First-principles data

r2SCAN predicts that Ag5AuZn6 in Immm, no. 71 has a shear modulus G of 23.2 GPa, a Young modulus of 65.0 GPa, a Poisson's ratio (μ) of 0.40, a calculated density of 10.1 g/cm3, a bulk modulus under hydrostatic loading of 110 GPa and a universal elastic anisotropy index of 23.

r2SCAN gives Hf4In5Al in P4/m, no. 83 a computed band gap with SOC of 0.00 eV.

r2SCAN predicts that MgZr2Nb in C2/m, no. 12 has a L* of 84, a CIELAB a* of -1, a b* of 6 and a metric chroma C*ab of 6.

r2SCAN gives Sc4CNS2 in P2/m, no. 10 an electron occupation of the 3d subshell per scandium atom of 1.6, an EF-referenced center of mass of the occupied Sc 3d partial DOS of -3.51 eV, an electron occupation of the 2p subshell per carbon atom of 3.5, an EF-referenced center of mass of the occupied C 2p partial DOS of -2.55 eV, an electron occupation of the 2p subshell per nitrogen atom of 4.3 and an EF-referenced center of mass of the occupied N 2p partial DOS of -4.00 eV.

r2SCAN gives EuZn2 in Imma, no. 74 a maximum spin moment within an atomic sphere of 6.82 μ_B.

r2SCAN+rVV10 shifted to the HSE06 gap gives C10H6Cl4O2P2 in P21, no. 4 a n(589 nm) nearly ⊥ bc of 1.85, a refractive index nb at 589 nm of 1.93 and a 589 nm refractive index for polarization 4° off the c-axis of 1.98.

r2SCAN+U gives Ra2YCu2CoO7 in Pmmm, no. 47 an electron mass parallel to the b-axis of 0.27 m_e, an electron effective mass along the a axis of 1.8 m_e and a me* along c of 8.4 m_e.

r2SCAN gives AgHgGe2O6 in C2/c, no. 15 a magnetization M of 0.00 μB/atom.

r2SCAN predicts that Sc2Ru3Sn in Cmmm, no. 65 has an elastic constant C44 of 82.4 GPa, an elastic constant C55 of 68.7 GPa and an elastic constant C66 of 92.6 GPa.

r2SCAN predicts that hexagonal PuAl3 in P63/mmc has a maximum spin moment within an atomic sphere of 4.94 μ_B and a min E(other magnetic orders) − min E(altermagnetic orders) of -103 meV per magnetic atom.

r2SCAN gives LaNiAl3 in Pnma, no. 62 an avg. Bader charge (La) of 1.17 e, an avg. Bader charge (Ni) of -3.13 e and an avg. Bader charge (Al) of 0.65 e.

r2SCAN gives Ca2VO3(AsO4) in Cm, no. 8 a principal component of the electric field gradient at the calcium site of 2.40 ×10²¹ V/m², an electric field gradient asymmetry η at the calcium nucleus of 0.69, a Ca quadrupolar coupling constant CQ (absolute value) of 2.36 MHz, a highest-frequency Ca NQR line of 0.481 MHz, a principal component of the electric field gradient at the vanadium site of 4.69 ×10²¹ V/m² and an electric field gradient asymmetry η at the vanadium nucleus of 0.31.

r2SCAN+U gives KFeBP2O8(OH) in P21/c, no. 14 an electron occupation of the 3p subshell per potassium atom of 6.0, a centre of gravity of the occupied K 3p states with respect to the top of the valence band of -11.09 eV, an electron occupation of the 3d subshell per iron atom of 5.6, a centre of gravity of the occupied Fe 3d states with respect to the top of the valence band of -5.54 eV, an electron occupation of the 1s subshell per hydrogen atom of 0.3 and a centre of gravity of the occupied H 1s states with respect to the top of the valence band of -6.75 eV.

r2SCAN shifted to the HSE06 gap gives Sr2(AsO4)Br in Pbcm, no. 57 a long-wavelength index of refraction of 1.77, a high-frequency dielectric constant of 3.13, a refractive index n (λ = 589 nm) of 1.79, a Δn(λ → ∞) of 0.028, a Δn at 589 nm of 0.030 and an Abbe value of 46.

r2SCAN predicts that Ba4GaSb in Pnma, no. 62 has a ΔEf of -0.73 eV per atom.

r2SCAN predicts that Y5Pt in C2/m, no. 12 has a Curie-Weiss temperature θCW of 321 K.

r2SCAN gives FePt3 in Cmmm, no. 65 a Fe–Pt nearest-neighbor distance of 2.74 Å and a NN Pt–Pt separation of 2.74 Å.

r2SCAN gives Hf2NiN in Cmcm a real permittivity ε′ at 633 nm of 1.4 and an absorptive part ε2 of the complex permittivity for 633 nm light of 14.

HSE06 predicts that Ba5V2O4S8 in Cmce, no. 64 has a computed smallest valence-to-conduction band separation at the same k-point of 2.15 eV and a computed band gap with SOC of 2.13 eV.

r2SCAN gives PtAgAu2 in Cmmm an Ag–Au nearest-neighbor distance of 2.85 Å and a Pt–Au nearest-neighbor distance of 2.85 Å.

r2SCAN gives Sr2Ni2In3 in C2/m, no. 12 a PDOS(EF) of strontium 4d orbitals per eV per atom of Sr of 0.35, a PDOS(EF) of nickel 3d orbitals per eV per atom of Ni of 0.50, a PDOS(EF) of indium 5s orbitals per eV per atom of In of 0.037 and a PDOS(EF) of indium 5p orbitals per eV per atom of In of 0.39.

r2SCAN predicts that BaY2F8 in P4/mmm has an avg. Bader charge (Ba) of 1.75 e, an avg. Bader charge (Y) of 2.42 e and an avg. Bader charge (F) of -0.82 e.

r2SCAN predicts that V6AlSn in Pm-3, no. 200 has a L* of 80, a CIELAB a* of -3, a b* of 2 and a metric chroma C*ab of 3.

r2SCAN+U predicts that Bi2MnTiO6 in R3, no. 146 has a principal component of the electric field gradient at the manganese site of 3.19 ×10²¹ V/m², an electric field gradient asymmetry η at the manganese nucleus of 0.00, a Mn quadrupolar coupling constant CQ (absolute value) of 25.4 MHz, a highest-frequency Mn NQR line of 7.63 MHz, a principal component of the electric field gradient at the titanium site of 2.86 ×10²¹ V/m² and an electric field gradient asymmetry η at the titanium nucleus of 0.00.